| crystal | space group | case | method | remark | result |
|---|---|---|---|---|---|
| FeGe | Pm-3m | - | vdW-DF2 | - | density of states within about 0.4 eV of the Fermi energy 0.712 states/eV per atom; highest zone-center phonon frequency of the computed cell 236.7 cm^-1 |
| Au₆BiSb₃Sn₂ | Amm2 | - | r2SCAN meta-GGA | - | density of states within about 0.4 eV of the Fermi energy 0.437 states/eV per atom; highest zone-center phonon frequency of the computed cell 141.9 cm^-1; energy relative to the composition-weighted average of Au₃SnSb₂ and Au₃SnBi₂ in their I4/mmm forms 2.991 meV per atom |
| Cu₂NiPt | P4/mmm | - | vdW-DF3-opt1 | - | density of states within about 0.4 eV of the Fermi energy 1.351 states/eV per atom |
| Al2HfN2 | C2/m | - | HSE06+D3(BJ) | - | density of states within about 0.4 eV of the Fermi energy 0.252 states/eV per atom |
| Co4Ni3Pt3Cu2 | I4/mmm | - | r2SCAN meta-GGA | - | density of states within about 0.4 eV of the Fermi energy 0.783 states/eV per atom; spin polarization near the Fermi level -59.94 %; highest zone-center phonon frequency of the computed cell 262.5 cm^-1; maximum local spin moment 2.085 Bohr magnetons; energy relative to the composition-weighted average of Co₂Pt₃Cu and Co₂Ni₃Cu in their P4/mmm forms -19.36 meV per atom |
| MoN₃NbZr | P6₃22 | - | DFT (PBEsol) | - | density of states within about 0.4 eV of the Fermi energy 0.308 states/eV per atom; G_H 179.6 GPa; polycrystalline Young's modulus (Hill) 452.5 GPa; elastic stiffness coefficient c11 463.8 GPa; elastic stiffness coefficient c12 241.5 GPa; elastic stiffness coefficient c13 175.9 GPa |
| FrRbSeS3 | Cm | - | DFT (PBEsol) | - | density of states within about 0.4 eV of the Fermi energy 0.488 states/eV per atom; highest zone-center phonon frequency of the computed cell 529.9 cm^-1 |
| BaAu2Si2 | Fmmm | - | TM | - | density of states within about 0.4 eV of the Fermi energy 0.369 states/eV per atom |
| Cu2HgGeTe3Se | Cm | - | r2SCAN meta-GGA | - | density of states within about 0.4 eV of the Fermi energy 0.123 states/eV per atom; highest zone-center phonon frequency of the computed cell 235.1 cm^-1 |
| In₃SSbSe | Cmcm | - | HSE06 hybrid DFT | - | density of states within about 0.4 eV of the Fermi energy 0.269 states/eV per atom |
| 4Hb-S₂Ta | - | biaxial ε_∥ = -1%, (0001) plane | r2SCAN+D3(BJ)-ATM | - | density of states within about 0.4 eV of the Fermi energy 0.500 states/eV per atom; ΔE vs. the undeformed cell 3.098 meV per atom; ⟨σ_∥⟩ (tension positive) -2.612 GPa |
| Ni2SnSb | P-6m2 | - | HSE06 hybrid DFT | - | density of states within about 0.4 eV of the Fermi energy 0.335 states/eV per atom |
| Nb₂TaV₂ | Cm | - | vdW-DF-cx | - | density of states within about 0.4 eV of the Fermi energy 1.496 states/eV per atom |
| ordered HfSb₀.₇₅As₀.₂₅Bi | I4mm | - | revTPSS | - | density of states within about 0.4 eV of the Fermi energy 0.310 states/eV per atom |
| In5GaAs2Bi4 | C2 | - | WC | - | density of states within about 0.4 eV of the Fermi energy 0.117 states/eV per atom |
| Cl₅FFrPt | Cm | - | r2SCAN meta-GGA | - | density of states within about 0.4 eV of the Fermi energy 1.203 states/eV per atom; highest zone-center phonon frequency of the computed cell 519.6 cm^-1 |
| Nb₂NiPdTa₂ | P4mm | - | HSE06 hybrid DFT | - | density of states within about 0.4 eV of the Fermi energy 0.625 states/eV per atom |
| Os₂Si₂Y | I4/mmm | - | DFT-LDA | - | density of states within about 0.4 eV of the Fermi energy 0.569 states/eV per atom |
| CuRh₄ | I4/m | - | HSE06 hybrid DFT | - | density of states within about 0.4 eV of the Fermi energy 0.837 states/eV per atom; G_H 126.2 GPa; polycrystalline Young's modulus (Hill) 324.6 GPa; elastic stiffness coefficient c11 394.1 GPa; elastic stiffness coefficient c12 177.3 GPa; elastic stiffness coefficient c13 191.8 GPa |
| InRh₂V₂Zn | P4mm | - | HSE06 hybrid DFT | doubtful | density of states within about 0.4 eV of the Fermi energy 0.572 states/eV per atom |
| CaIn₆MgSc₄ | C2/m | - | optB88-vdW | - | density of states within about 0.4 eV of the Fermi energy 0.722 states/eV per atom |
| MoN₂RuTi₂ | Imm2 | - | optPBE-vdW | - | density of states within about 0.4 eV of the Fermi energy 0.660 states/eV per atom |
| CuPt₄ | I4/m | - | AM05 | - | density of states within about 0.4 eV of the Fermi energy 1.126 states/eV per atom |
| CSi₅ | P-6m2 | - | r2SCAN-L | - | density of states within about 0.4 eV of the Fermi energy 0.108 states/eV per atom |
| In₂Ir₃MgRu₃Sn₃ | Imm2 | - | r2SCAN+SOC | - | density of states within about 0.4 eV of the Fermi energy 0.262 states/eV per atom; energy relative to the composition-weighted average of MgRuIrSn and InRuIrSn in their F-43m forms -26.51 meV per atom |
| ordered Ta₀.₅Nb₀.₅Pd₂ | C2/m | - | mBEEF | - | density of states within about 0.4 eV of the Fermi energy 0.589 states/eV per atom; energy relative to the composition-weighted average of TaPd₂ and NbPd₂ in their Immm forms 1.105 meV per atom |
| Sn3Si4 | R-3m | - | r2SCAN+SOC | - | density of states within about 0.4 eV of the Fermi energy 0.036 states/eV per atom |
| NiPd2O4 | Cmmm | - | DFT (PBEsol) | - | density of states within about 0.4 eV of the Fermi energy 0.613 states/eV per atom; highest zone-center phonon frequency of the computed cell 558.8 cm^-1 |
| C₆MoNbW₄ | P-6m2 | - | AM05 | - | density of states within about 0.4 eV of the Fermi energy 0.271 states/eV per atom |
| N₂TaTi | P31m | - | BEEF-vdW | - | density of states within about 0.4 eV of the Fermi energy 0.416 states/eV per atom |
| ordered ScIn₀.₅Al₁.₅Sb₃ | Pm | - | mTASK | - | density of states within about 0.4 eV of the Fermi energy 0.275 states/eV per atom |
| AsGePZn | Cm | - | SG4 | - | density of states within about 0.4 eV of the Fermi energy 0.100 states/eV per atom |